{"compound": "TiMoSi2", "space_group": "Pmn21, #31", "method": "DFT-PBEsol", "V/N [Å^3/atom]": 14.2}
{"compound": "trigonal selenium", "space_group": "P3221, #154", "system": "substitutional As dopant (As_Se), 1-in-27 replacement", "experiment": "undoped Se (P3121): band gap = 1.8 eV (298 K)", "method": "rev-vdW-DF2", "computed maximum gap around the Fermi energy [eV]": 0.338, "computed E_LUMO − E_HOMO [eV]": 0.000}
{"compound": "wurtzite magnesium telluride(10-10)", "system": "11.9 Å thick film", "method": "SevenNet-0 (machine-learned potential)", "surface energy [J/m²]": 0.28}
{"compound": "AlSb", "space_group": "F-43m", "system": "(110) surface, 4.4 Å film", "method": "PET-OMAD-S (machine-learned potential)", "surface energy [J/m²]": 0.55}
{"compound": "PdTa2Se5", "space_group": "Cmcm", "system": "sheet, 1 layer", "method": "r2SCAN+D3(BJ)", "ΔEf [eV/atom]": -0.70}
{"compound": "InBi (indium bismuthide)", "space_group": "P4/nmm, #129", "system": "(100)-oriented surface, 9.8 Å thick film", "method": "DFT-PBEsol", "surface energy [J/m²]": 0.49}
{"compound": "RuPt4", "space_group": "I4/mmm, #139", "system": "neutral Pt-on-Ru antisite defect (Pt_Ru), periodic cell with 25 atoms", "method": "PW91", "near-Fermi-level density of states (DOS, window half-width ≈ 0.4 eV) [states/eV per atom]": 1.346}
{"compound": "PbCrO4", "space_group": "Cmmm", "system": "(010) surface, 13.4 Å film", "method": "DFT-PBEsol", "net magnetization [μB/atom]": 0.32}
{"compound": "ScGa2AlO6", "space_group": "R3, #146", "system": "Mg substituting for Sc (Mg_Sc), 1-in-4 replacement", "method": "WC", "net μ_spin per cell [μ_B]": 0.952, "max. atomic spin moment ms [μ_B]": 0.059}
{"compound": "L12 Ni3Fe", "space_group": "Pm-3m", "system": "(111) surface, 8.2 Å film", "method": "DFT-PBE", "net magnetization [μB/atom]": 1.21}
{"compound": "Hf5NbCN5", "space_group": "P3m1, #156", "system": "Zr substituting for Hf (Zr_Hf) (site 4 of 5), 1-in-15 replacement", "method": "DFT-PBE", "near-Fermi-level density of states (DOS, window half-width ≈ 0.4 eV) [states/eV per atom]": 0.301}
{"compound": "CuPt-ordered Ga2AsSb", "space_group": "R3m, #160", "system": "S substituting for As (S_As), 1-in-7 replacement", "method": "DFT-PBEsol", "length of lattice vector a [Å]": 4.194, "c lattice constant [Å]": 20.30, "average distance from the dopant site to its 4 nearest neighbors [Å]": 2.518, "relative change in mean atomic volume [%]": 0.480}
{"compound": "GaN (gallium nitride)", "system": "(110) film, thickness ≈ 8 Å, B substituted for the outermost Ga", "method": "WC", "computed bandgap energy [eV]": 1.28}
{"compound": "Mg4AsBr5", "space_group": "P-62m", "method": "PET-OMAD-S+D3(BJ) (machine-learned potential)", "ΔEf [eV/atom]": -1.31}
{"compound": "alpha-molybdenum trioxide", "system": "sheet, 2 monolayers", "experiment": "MoO3 (Pnma): electron affinity = 6.4 eV", "method": "vdW-DF2", "E_vac − E_CBM [eV]": 6.99}
{"compound": "WMoC", "space_group": "P3m1, #156", "system": "neutral native W interstitial (W_i), relative to the pure elements, supercell of 27 atoms", "method": "DFT-PBEsol", "defect formation enthalpy ΔHf [eV]": 6.94}
{"compound": "rhombohedral indium oxide(0001)", "system": "12.1 Å thick film", "method": "MACE-MPA-0 (machine-learned potential)", "surface energy [J/m²]": 1.15}
{"compound": "Fe4B3", "space_group": "C2/c", "method": "PET-OMat-S (machine-learned potential)", "polycrystalline shear modulus in the Voigt-Reuss-Hill approximation [GPa]": 141.9, "Young's modulus E in the Hill approximation [GPa]": 353.8, "Poisson's ratio (Voigt–Reuss–Hill average)": 0.246, "polycrystalline longitudinal elastic wave velocity vl [km/s]": 7.712, "polycrystalline shear wave velocity [km/s]": 4.474, "θD from the mean sound velocity [K]": 722.6}
{"compound": "rutile TiO2", "space_group": "P42/mnm", "system": "(100) surface, 11.5 Å film", "experiment": "bulk TiO2 (rutile, P42/mnm): smallest direct gap = 3.2 eV", "method": "DFT-HSE06", "computed direct band gap [eV]": 3.585}
{"compound": "TaFeP(001)", "space_group": "Pnma, #62", "system": "6.9 Å thick film", "method": "DFT-PBEsol", "remark": "doubtful", "work function φ [eV]": 4.34}
{"compound": "CaMgSi (calcium magnesium silicide)", "space_group": "Pnma, #62", "system": "(001)-oriented surface, 8.2 Å thick film", "method": "DFT (LDA)", "E_vac − E_CBM [eV]": 2.68}
{"compound": "PbCaH4", "space_group": "Pmn21", "method": "DFT-r2SCAN", "computed bandgap energy [eV]": 0.26}
{"compound": "MoCo2B4", "system": "(001) film, about 12 Å thick", "method": "DFT-PBEsol", "near-Fermi-level density of states (DOS, window half-width ≈ 0.2 eV) [states/eV per atom]": 0.400}
{"compound": "AlBN2", "space_group": "P3m1", "method": "DFT-r2SCAN", "ΔEf [eV/atom]": -1.10}